{"compound": "Al4NPAs2", "space_group": "P-4m2", "method": "BEEF-vdW", "shear modulus (VRH average) [GPa]": 50.15, "Young's modulus (Voigt–Reuss–Hill average) [GPa]": 126.1, "C11 [GPa]": 166.8, "C12 [GPa]": 41.77, "C13 [GPa]": 62.62}
{"compound": "Ti6In2O", "space_group": "Fm-3m", "method": "PBEsol", "shear modulus (VRH average) [GPa]": 57.29, "Young's modulus (Voigt–Reuss–Hill average) [GPa]": 151.1, "C11 [GPa]": 173.2, "C12 [GPa]": 121.4, "C44 [GPa]": 96.79, "Hill-averaged Poisson ratio": 0.318}
{"compound": "Co1 Si2 Ti5", "space_group": "P-4m2", "method": "PET-OMat-S (machine-learned potential)", "shear modulus (VRH average) [GPa]": 51.21, "Young's modulus (Voigt–Reuss–Hill average) [GPa]": 136.5, "C11 [GPa]": 193.0, "C12 [GPa]": 111.7, "C13 [GPa]": 85.20, "C33 [GPa]": 286.9}
{"compound": "Ca1 Sb1 Sr1", "space_group": "I4/mmm", "method": "PET-MAD-S 1.6 (machine-learned potential)", "shear modulus (VRH average) [GPa]": 26.52, "Young's modulus (Voigt–Reuss–Hill average) [GPa]": 63.90, "C11 [GPa]": 64.93, "C12 [GPa]": 21.04, "C13 [GPa]": 17.05, "C33 [GPa]": 86.35}